DFT results

When Bi2Te3 (R-3m) is calculated with LDA, the calculated gap between the highest occupied and lowest unoccupied levels is 0.169 eV. We ran PBE on monoclinic Sn3Si2GeC6 (Cm) and found that its total (electronic + ionic) dielectric constant is 12.6. We ran HSE06 on the (11-20) face of rhombohedral Al5P3As2 (R3m) (thickness t = 5.9 Å) (remark: doubtful: the step to a band edge, which was taken from another method's bands, may not hold here) and found that its calculated E_gap is 0.95 eV. We ran HSE06 on rhombohedral ScAlO3 (R32) and found that its calculated max. energy gap near EF is 6.296 eV and its calculated gap between the highest occupied and lowest unoccupied levels is 6.296 eV.